DFT results

When monoclinic SiGeS₂ in Cm, #8 is calculated with HISS (remark: doubtful: it includes the strain energy of another functional's geometry), the energy of mixing from SiS and GeS in the Cmc21 structure is 9.121 meV/atom.